Computed values

Stillinger-Weber (force field) gives orthorhombic CdHgSSe in No. 31 (remark: without LO-TO splitting) a highest optical phonon frequency at Γ of 348 cm-1.